DFT results

Crystal, Symmetry, Functional, Remark, Excess enthalpy over a mechanical mixture of Fm-3m Rb2KAsF6 and Fm-3m Rb2KAsCl6 [meV per atom]
Rb2KAsCl3F3, Fmm2, DFT-r2SCAN, doubtful: the cell and its end members may not have kept one structure, 1.470